With DFT-PBE, we obtain for substitutional cadmium on the palladium site in PdAu (P4/nmm, tetragonal) (1 out of 16) (remark: doubtful) a substitution energy of -1.02 eV. Calculations on substitutional tungsten on the molybdenum site in Ti₂NbMoN₄ (P3̄m1, trigonal) (1 out of 4) with DFT-PBE (remark: doubtful: it includes the strain energy of another functional's geometry) yield a substitution energy of 0.27 eV. With DFT-PBE, we obtain for Zn substituting for Ni in Ni2B (I4/mcm) (1 in 16) a substitution energy of 0.58 eV. Calculations on substitutional mercury on the aluminum site in A15 Mo₃Al (1 out of 8) with DFT-PBE (remark: doubtful: it includes the strain energy of another functional's geometry) yield a substitution energy of 2.65 eV. With SevenNet-l3i5 (machine-learned potential), we obtain for Al substituting for Si in SnGe6Si (P3m1) (1 in 4) a substitution energy of -0.04 eV. With DFT-PBE, we obtain for Al substituting for Si in fluorite-type CoSi2 (Fm-3m) (1 in 16) (remark: doubtful: it includes the strain energy of another functional's geometry) a substitution energy of 0.15 eV. Calculations on substitutional arsenic on the selenium site in TaNbSe₂Te₂ (P6̄m2, hexagonal) (1 out of 8) with PBE+D3(BJ) yield a substitution energy of 1.45 eV. With DFT (LDA), we obtain for substitutional phosphorus on the tellurium site in InGa₃TeSe₃ (P3m1, trigonal) (-0.75% biaxial strain in the (0001) plane (indexed on the ordered cell), 1 in 4) (remark: doubtful: it includes the strain energy of another functional's geometry) a substitution energy of 0.66 eV.